Calculated properties

Q: What does optB88-vdW//rev-vdW-DF2 give for the reaction Nb(N(CH3)2)5(g) + 4 SiH3Cl(g) → NbSi2(s) + 5 CH3NCH2(g) + 2 SiCl2(g) + 17/2 H2(g) (remark: this method missed its lab check, putting depositions too far uphill)?
A: The electronic reaction energy ΔE_r is 7.76 eV, the Gibbs free energy of reaction at 200 °C and 1 bar partial pressure of each gas is -0.27 eV, the Gibbs free energy of reaction at 300 °C and 1 bar partial pressure of each gas is -1.70 eV and the Gibbs free energy of reaction at 400 °C and 1 bar partial pressure of each gas is -3.14 eV.

Task: estimate the HSE06 on r²SCAN geometries result for an O atom (bonded to 2 In and 2 Zn; 3.72 Å from the defect) at interstitial H (charge +1; as a hydroxyl; nearest metals In at 2.6 Å, Zn at 2.6 Å, In at 2.7 Å, In at 2.8 Å and Ga at 3.2 Å) in amorphous In-Ga-Zn oxide (In:Ga:Zn = 4:1:1) (remark: such values missed their lab check; a learned potential made the glass).
Answer: ¹⁷O QCC (C_Q) -2.03 MHz

Q: What does LAK on r²SCAN geometries give for an H atom (neighbours In at 1.76 Å (which has 4 O), In at 2.13 Å (5 O); nearest O at 2.84 and 2.86 Å) at interstitial H (charge -1; as H on metal; nearest metals In at 1.8 Å, In at 2.1 Å, Ga at 2.9 Å, In at 3.6 Å and In at 3.7 Å) in amorphous multicomponent oxide with In, Ga and Zn cations in a mole ratio of 10:1:1 (remark: such values missed their lab check, which had only other elements; a learned potential made the glass; usually not the lowest form at this charge)?
A: The ²H quadrupole coupling constant C_Q is 0.058 MHz and the quadrupolar asymmetry is 0.35.

Task: estimate the r2SCAN result for molybdenum interstitial migration in baddeleyite-type hafnium oxide (path: the lowest for long-range travel along one line, charge +2) (remark: a rival form or path lies close; the supercell may bias an open shell's anisotropy; not checked against measurements).
Answer: lowest eigenvalue of the saddle-point elastic dipole tensor relative to the orientation-averaged ground state (positive for lattice expansion) -1.9 eV, middle eigenvalue of ΔP = P_saddle − ⟨P_ground state⟩, with ⟨ ⟩ the average over orientations (positive for lattice expansion) 10.5 eV and ΔP_max, largest principal elastic dipole of the transition state after subtracting the orientation-averaged ground-state dipole (positive for dilatation of the crystal) 33.1 eV

Task: estimate the PBE0-D3(BJ)//ωB97X-D3(BJ) result for the gas-phase dissociative electron attachment e⁻ + Mo(NH2)4 → Mo(NH2)3 + NH2⁻ (remark: not checked against measurements).
Answer: thermochemical onset at 0 K 2.30 eV

Q: What does HSE06 give for wurtzite ZnO with 2.08% uncompensated vacancies on the oxygen sublattice (unstrained single-domain Zn48O47 supercell) (remark: not checked against measurements)?
A: The C11 is 204 GPa, the C12 is 113 GPa, the C13 is 97 GPa, the C33 is 211 GPa and the C44 is 43 GPa.

Task: estimate the rev-vdW-DF2//r²SCAN+rVV10 result for the etch step *AlF + *F → AlF2(g) (the Al is an adatom, and takes F from the terrace) on RuAl(110) with 9.0 F per nm² on its terrace (1.00 nm² supercell) (remark: not checked against measurements; its electronic state is in doubt; r2SCAN+rVV10's magnetism here may be an artefact; the open-shell product is less sure).
Answer: overall energy barrier, desorption included (largest energy rise from any state to any later state) 2.63 eV

Task: estimate the LAK result for BaZn2Si2 (I4/mmm, #139) (at the r2SCAN equilibrium geometry).
Answer: mean Fermi velocity v_F 8.71 ×10⁵ m/s

Task: estimate the rev-vdW-DF2 result for the reaction Ir(acac)(CO)2(g) + 6 Al(CH3)2Cl(g) → IrAl3(s) + AlH2(acac)(g) + 2 AlCl3(g) + 6 C2H2(g) + 2 CO(g) + 11 H2(g) (acac: acetylacetonate) (remark: this method missed its lab check, putting depositions too far uphill).
Answer: electronic reaction energy ΔE_r 17.55 eV, Gibbs free energy of reaction at 200 °C and 1 bar partial pressure of each gas 7.09 eV, Gibbs free energy of reaction at 300 °C and 1 bar partial pressure of each gas 5.42 eV and Gibbs free energy of reaction at 400 °C and 1 bar partial pressure of each gas 3.72 eV

Task: estimate the PBEsol result for the band of the wag of SiH2 bonded to C and Ge (mixed with the rock of CH3 bonded to Si; one mode per cell) at the reacting site after the step SiH3CH3(g) → SiH2CH3* + H* (at neighbouring atoms of two dimers in one row (bare Ge and bare Ge)) on silicon (001) (clean, 2x1 reconstruction) (2.4 nm² surface cell) (remark: the product may have lower forms).
Answer: vibrational frequency in the harmonic approximation 635 1/cm

Task: estimate the RPBE//rev-vdW-DF2 result for Ti(NH3)Cl2* → Ti(NH2)Cl2* + H* on N/Ti-terminated TiN(100).
Answer: activation energy (E_a) relative to the adsorbed reactant state 0.92 eV

Task: estimate the scalar-relativistic ωB97M-V result for an isolated pair of neutral Xe and Au atoms (lowest electronic state found, classical scattering by the repulsive part of the potential, by centre-of-mass energy) (remark: not checked against measurements).
Answer: transport cross section at 100 eV 5.91 Å², transport cross section at 300 eV 3.93 Å², transport cross section at 1000 eV 2.30 Å² and transport cross section at 3000 eV 1.29 Å²